Simulation summary

the ordered CsBr₀.₅I₀.₅ (110) surface (P4/mmm) (15.5 Å film) was studied in r2SCAN+D3(BJ) (remark: doubtful: it includes the strain energy of another functional's geometry), where its E_surf equals 0.20 J/m^2.
A neutral F interstitial in wurtzite GaN (P6₃mc) (36-atom cell) was studied in PBEsol, where its largest atomic shift in the host crystal equals 0.117 Å.
Within revPBE, the C49-TiSi₂ (001) surface (10.6 Å film) is found to have an electronic density of states near the Fermi level (within about 0.2 eV) of 0.310 states/eV per atom.
MgZnSe2 (P3m1) was studied in PET-OMAD-S (machine-learned potential), where its average volume per atom equals 24.2 Å³/atom.